a free-standing (110) film of 6 cation layers cut from tetragonal (P42/nmc) HfO2, indexed on a 3.6 × 3.6 × 5.2 Å cell, in-plane lattice relaxed, with areas as cut, bare, held to its symmetry
functional: PBEsol on r2SCAN+rVV10 geometries
remark: not checked against measurements
parent bulk phase energy with the monoclinic (P21/c) bulk set to zero: 134.8 meV per cation

free-standing (001) slab of antipolar orthorhombic (Pbca) Hf0.5Zr0.5O2 with 2 cation layers, indexed on a 10.0 × 5.2 × 5.1 Å cell, Hf and Zr in alternate planes, bare
functional: HSE06 on r2SCAN+rVV10 geometries
remark: not checked against measurements
parent bulk phase energy with the monoclinic (P21/c) bulk set to zero: 55.9 meV per cation

unsupported 5-cation-layer ZrO2 (100) slab cleaved from the cubic Fm-3m phase, bare, held to its symmetry
functional: HSE06 on r2SCAN+rVV10 geometries
remark: not checked against measurements
parent bulk phase energy with the monoclinic (P21/c) bulk set to zero: 169.9 meV per cation